First-principles data

ordered Sc0.5In0.5N [R-3m], +1.6% biaxial strain in the (0001) plane
functional: DFT-LDA
theoretical band gap: 1.86 eV

Mn2 O5 Sb2 [P-3m1], at 1.5 GPa
functional: rev-vdW-DF2
theoretical band gap: 0.00 eV

Fe1 Zr2 [I4/mcm]
functional: SCAN
theoretical band gap: 0.00 eV
experiment: band gap = 0 eV (C16, a metal, no gap)

α-GeS
functional: optB88-vdW
theoretical band gap: 1.36 eV
experiment: band gap = 1.77 eV (B16)